crystal & case & theory & remark & infrared intensity (per cell, field normal to the surface) [km/mol] \\
\hline
adsorbate-free Ru(0001) & band of the antisymmetric W-F stretch of F bonded to Ru and W (one mode per cell) at the reacting site before the step WF4* → WF3* + F* (earlier: WF6 dissociates at its bond to F, then the fragment gives F to the face), computational cell 1.0 nm² in area & GGA-PBEsol & not checked against measurements & 0.1 \\
α-cristobalite SiO₂(101) slab bearing 4.9 NH₂ per square nanometer of surface & band of the symmetric N-H stretch of weakly hydrogen-bonded NH2 bonded to Si (2 modes per cell) at the reacting site after the step N-H* + HfCl4 → N-HfCl3* + HCl, computational cell 1.6 nm² in area & HSE06-D3(BJ) & not checked against measurements; one of several forms of this termination; the product may have lower forms & 8.9 \\